Calculated properties

r2SCAN on HSE06 geometries gives La on Hf's site next to a vacancy of O in HfZrO4 [Pc] (polar orthorhombic phase, Hf and Zr in alternate (001) planes, charge 0, spin 1/2, on the O site with 2 Hf and 1 Zr at a mean 2.11 Å, about C1 symmetry, nucleus: O with 2 Hf at 2.08 to 2.33 Å and 2 Zr at 2.17 to 2.23 Å, 2.23 Å from the atom with the most spin) (remark: in a test radical the isotropic part was over 25% off the all-electron value) a ¹⁷O isotropic hyperfine coupling constant of -17.2 MHz and an axial component of the ¹⁷O hyperfine tensor, (A∥ − A_iso)/2 of -5.16 MHz.
r2SCAN+rVV10 predicts that the band of the umbrella of CH3 bonded to C (mixed with the antisymmetric deformation of CH3 bonded to C; the lower in wavenumber of 2 such; one mode per cell) at the reacting site before the step Et* → CH2=CH2* + H* (earlier: Et is adsorbed alone) on bare Mo(110) (1.1 nm² cell) (remark: not checked against measurements) has an infrared intensity per cell for polarization perpendicular to the surface of 3.9 km/mol.
HSE06 gives a complex of a Sc substitutional on Mg and a Li substitutional on Mg in periclase (magnesium monoxide) (charge +1, spin 1/2, about Cs symmetry, nucleus: O with 5 Mg at 2.06 to 2.11 Å and 1 Li at 2.07 Å, 2.99 Å from the atom with the most spin, mean of 2 alike) (remark: HSE06, which gave the structure, may spread the hole too far) a ¹⁷O isotropic hyperfine coupling constant of -4.63 MHz, an axial component of the ¹⁷O hyperfine tensor, (A∥ − A_iso)/2 of -9.60 MHz, a ¹⁷O C_Q of -1.16 MHz, an electric field gradient asymmetry parameter of 0.16, a N↑ − N↓ in the atom's Voronoi cell of 0.057 electrons and a s contribution to the site's PAW-sphere spin magnetisation of 0.001 electrons.
r2SCAN+rVV10//rev-vdW-DF2 gives CH2CCH2 adsorbed on the Hf/N-terminated HfN(100) surface (remark: the same calculation in rev-vdW-DF2 missed its lab check on binding energies) a ΔG of adsorption at 200 °C and a pressure of 10 Pa, harmonic adsorbate model of -1.22 eV, a ΔG of adsorption at 300 °C and a pressure of 10 Pa, harmonic adsorbate model of -0.96 eV and a ΔG of adsorption at 400 °C and a pressure of 10 Pa, harmonic adsorbate model of -0.70 eV.
a mean-field microkinetic model on rev-vdW-DF2 (worse than guessing on published processes) predicts that thermal ALD of Ru on Ru(0001) from Ru(C6H6)(tmm), then O2, then CH3OH (doses: 10 Pa for 2 s then 100 Pa for 10 s then 100 Pa for 10 s, with 5 s purges, tmm: trimethylenemethane) (remark: this model missed its lab check; the model has no sink for the precursor's carbon, so any that stays limits growth; rests on which adsorbates are assumed to crowd each other; the precursor may go on decomposing, so the real window may end far lower; the film may be impure) has a lowest deposition temperature within the ALD window, scanned from 50 to 400 °C of 125 °C.
PBEsol ΔSCF on HSE06 geometries gives a Zr atom (bonded to 5 O at 2.05 to 2.14 Å; 2.5 Å from the defect's centre; 0.9 Å into the amorphous ZrO2 from the interface) at an O vacancy (charge -1; spin moment 1 μB; 1.9 Å into the amorphous ZrO2 from the interface) in a stack of amorphous ZrO2 film on amorphous Al2O3 (remark: atoms' shifts narrowly missed their lab check; one small model of the interface) a Zr 3d binding-energy shift excluding final-state screening, vs. the same atom with no defect of -0.84 eV.
r2SCAN predicts that Au migration by the vacancy mechanism in MoP [P-6m2] (on P's site, paired with a vacancy of P) (remark: not checked against measurements; activation energies built on it missed their lab check) has an E_m in the (001) plane of 1.75 eV, an upper bound on the migration barrier for three-dimensional diffusion of 3.94 eV and an E_saddle,max (solute hops) − E_min (solute–vacancy pair) of 1.66 eV.
r2SCAN gives a C interstitial in zinc-blende gallium monoarsenide [F-43m] (charge +1, C2v symmetry, local vibrational mode: the 2nd highest of 2) a harmonic vibrational frequency shift on substituting ¹³C for the defect's ¹²C of -26.9 cm-1.
r2SCAN ΔSCF on r2SCAN+rVV10 geometries predicts that an O atom (bonded to 2 H, and to In of the surface) of intact adsorbed H2O on clean InP(110) (coverage 0.68 per nm²) (remark: its lab check passed, but had no case like this) has an O 1s BE (vs. E_vac of the adsorbate-free surface, one-point calibration to experiment) of 538.29 eV.
rev-vdW-DF2 with HSE06 band edges predicts that an Au substitutional on Ga in ordered Ga0.875Al0.125As [F-43m] (an ordered alloy, on the 4a site with 4 As neighbours at a mean 2.46 Å, with the pure elements as reservoirs) (remark: not checked against measurements) has a ΔH_f (E_F = E_VBM + E_g/2) of 1.94 eV and a stable charge state q at midgap E_F of -1 e.
HISS predicts that interstitial H near the interface of amorphous La2O3 on amorphous HfO2 (5.3 Å into the amorphous La2O3 from interface 2, bonded to 1 La + 1 O at charge +1, bonded to 3 La at charge -1) (remark: one site in one model; shallow levels aren't counted; includes a wider rearrangement of the stack) has a q(E_F = E_VBM), a-La2O3 of 1 e and a defect charge state with the Fermi level at the conduction band edge of amorphous La2O3 of -1 e.
r2SCAN+rVV10 predicts that the reaction La-O + NH3 → La-NH2 + H-O of one molecule with one La-O bond in La2O3 (amorphous) (at one 2.36 Å bond picked as typical, with the attacked La bonded to 6 O, and the leaving O to 4 La at angles of 100°, 120° and 133° to the bond) (remark: a learned potential made the glass) has a calculated zone-center band gap of the bare supercell before adding the molecule of 3.56 eV and a calculated Γ-point band gap of the supercell in the pre-reaction complex of 3.62 eV.
r2SCAN predicts that tetragonal (P42/nmc) ZrO2 co-doped with 3.12 at.% Ga and 3.12 at.% V (cation basis) (stress-free, one quasi-random Zr30GaVO64 cell) (remark: not checked against measurements) has a pseudocubic lattice parameter, shortest axis of 5.084 Å, an intermediate axis length of the pseudocubic unit cell of 5.087 Å and a max(a_pc, b_pc, c_pc) of 5.227 Å.
B3LYP-D4/C-PCM predicts that the third transition state in the aqueous cleavage of the Si-N bond of Si(OSiH3)2(NH2)-NHSiH3 (a cluster model of silicon oxynitride) by water (helped by NH3) (3 further explicit waters, etchant at 1 mol/L, associative path; at this point: H transfer) has a Si(central)–N(leaving) bond length of 1.735 Å and a modulus of the imaginary frequency ω_i of 737 cm-1.
LAK on r2SCAN geometries gives an O atom (bonded to 3 Ga; 3.35 Å from the defect) at interstitial H (charge +1; as a hydroxyl; nearest metals Ga at 2.5 Å, Ga at 2.6 Å, Ga at 2.8 Å, Ga at 2.9 Å and In at 3.1 Å) in amorphous In-Ga oxide (In:Ga = 1:2) (remark: such values missed their lab check; a learned potential made the glass; includes a lasting rearrangement of the glass) an electric quadrupole coupling constant C_Q of the O-17 nucleus of 5.18 MHz.
harmonic transition-state theory on optB88-vdW//rev-vdW-DF2 gives the surface reaction SiH2_ads → SiH_ads + H_ads on single-crystal Pt(111) (remark: the same calculation in rev-vdW-DF2 missed its lab check on barriers; the saddle is mainly another motion than the bond's breaking) a lg(k_fwd/s⁻¹) at 200 °C of 12.3, a lg(k_fwd/s⁻¹) at 300 °C of 12.3, a lg(k_fwd/s⁻¹) at 400 °C of 12.4 and a log10 of the backward rate constant in site⁻¹ s⁻¹ at 300 °C and unit coverages of 5.8.
HSE06 on r2SCAN geometries predicts that an O atom (bonded to 1 In, 1 Ga and 1 Zn; 3.04 Å from the defect) at interstitial H (charge -1; as a hydroxyl; nearest metals Ga at 2.3 Å, Ga at 2.4 Å, In at 2.8 Å, In at 2.8 Å and Zn at 2.9 Å) in amorphous multicomponent oxide with In, Ga and Zn cations in a mole ratio of 1:1:2 (remark: such values missed their lab check; a learned potential made the glass; it may ionize in a larger cell; metals trap two of the electrons, and in HSE06 such forms are almost never as stable as charge +1; includes a lasting rearrangement of the glass) has an electric quadrupole coupling constant C_Q of the O-17 nucleus of 5.94 MHz.
ωB97M-V/SMD//B3LYP-D4 predicts that the aqueous cleavage of the Si-C bond of SiF3-CH=CH2 (a cluster model of a low-k film, as made or after a plasma) by acid hydrolysis with H3O⁺ (3 further explicit waters, etchant at 1 mol/L, associative path) (remark: this method missed its lab check; probably too high, as the hydronium must stay beside the bond) has a ΔE_el(separated reactants → reactant complex) of -20.4 kJ mol⁻¹, an electronic energy of the adduct intermediate relative to the separated reactants of -14.8 kJ mol⁻¹, an electronic energy of the second transition state relative to the separated reactants (Si-O forms, Si-C breaks and 2 H transfers) of 85.0 kJ/mol and an electronic energy of the product complex relative to the isolated reactants of -93.3 kJ mol⁻¹.
ωB97X-D3(BJ) gives the gas-phase SiH2Cl2 oxidative addition to Rh(Me-amd)(CO)2 (product Rh(Me-amd)(SiH2Cl)Cl(CO)2) (Me-amd: N,N'-dimethylacetamidinate) a Hirshfeld stockholder charge of the first reactant's rhodium atom of 0.22 e, a separation between the Si and Cl atoms of the second reactant's reacting bond of 2.04 Å, a Si-Cl Mayer BO (reacting bond, reactant 2) of 1.18 and a Hirshfeld charge on Si in the second reactant of 0.35 e.
r2SCAN+rVV10 gives a (100) slab in vacuum with 8 cation layers cleaved from bulk rock-salt ZnO (space group Fm-3m) (2×2 cell, with 4 H2O taken up on each face per 36 Å² cell) (remark: not checked against measurements) an average bond length in cation layer 1 from the surface (averaged over both surfaces) of 2.098 Å, an average bond length in cation layer 2 from the surface (averaged over both surfaces) of 2.112 Å, an average bond length in cation layer 3 from the surface (averaged over both surfaces) of 2.133 Å and an average bond length in cation layer 4 from the surface (averaged over both surfaces) of 2.128 Å.
LAK on r2SCAN geometries predicts that bulk GaN (P63mc) in which antimony occupies 2.78% of the nitrogen positions (impurity density 1.2×10²¹ cm⁻³) (periodic array of neutral dopants, at the undoped r2SCAN lattice, no spin-orbit coupling) (remark: not checked against measurements) has a CB velocity ratio (doped/undoped, corrected for zone folding, at the E_F expected for 1 e⁻ per dopant) of 0.98, a Bloch spectral weight of the unfolded CB where E_F would lie if each dopant donated one electron of 89 %, a Sb contribution to the conduction band at the energy reached by filling it with one electron per dopant of 1.0 % and a fraction of the conduction band on the replaced host atom prior to doping, at the filling level for one electron per dopant of 1.7 %.
LAK on r2SCAN geometries predicts that an O atom (bonded to 1 In, 1 Ga and 2 Zn; 2.38 Å from the defect) at an O vacancy with one H 2.9 Å away (charge -1; as H on metal; the missing O was bonded to 1 Ga and 3 Zn; the metals nearest to the vacant site are Zn at 1.7 Å, Ga at 1.7 Å, Zn at 1.7 Å, Zn at 2.6 Å and Zn at 2.9 Å) in amorphous multicomponent oxide with In, Ga and Zn cations in a mole ratio of 1:3:6 (remark: such values missed their lab check; a learned potential made the glass; metals trap two of the electrons, and in HSE06 such forms are almost never as stable as charge +1; the sign means little, as η is near 1) has an electric quadrupole coupling constant C_Q of the O-17 nucleus of -0.78 MHz.
DD-r2SCAN gives a complex of a F substitutional on O and a C substitutional on O in alpha-quartz silicon(IV) oxide [P3221] (net spin 1 μB at charge +2 and 0 μB at charge +1, in a metastable form at charge +1) (remark: one charge is never the lowest (negative U); a lower electronic state was found; the pair isn't bound at some charges; one vibration describes it poorly; such values missed their lab check) a Huang–Rhys factor for lattice relaxation after the charge-state change +1 → +2, evaluated in charge state +2 of 45, an effective vibrational quantum ħΩ at charge +2 along the generalized coordinate Q between charge states +2 and +1 of 47 meV, a Huang–Rhys factor for lattice relaxation after the charge-state change +2 → +1, evaluated in charge state +1 of 63, an effective vibrational quantum ħΩ at charge +1 along the generalized coordinate Q between charge states +2 and +1 of 37 meV, a full width at half maximum of the emission band at 0 K for electron capture at charge +2 of 0.57 eV and a photoluminescence linewidth at 0 K for recombination of a valence-band hole with the defect in charge state +1 of 0.49 eV.
PBEsol with a finer k-mesh on r2SCAN+rVV10 geometries predicts that a metal-ferroelectric-metal stack of (111)-oriented Pca2_1 Hf0.5Zr0.5O2 and Ir(111) electrodes at zero bias (6 cation planes thick, ordered alloy, fcc Ir strained to fit the film, abrupt single-domain model, polarization counted from cubic fluorite, with 1/2 O added and 1/2 H added for each outermost cation at its top interface, polarized away from the top interface) (remark: the same calculation in HSE06 missed its lab check) has an electron barrier height for polarization directed away from the interface of 2.24 eV, an n-type Schottky barrier with polarisation pointing towards the interface of 2.02 eV, a p-type SBH (polarization away from the interface) of 1.78 eV and a Φ_p (P pointing toward the interface) of 2.00 eV.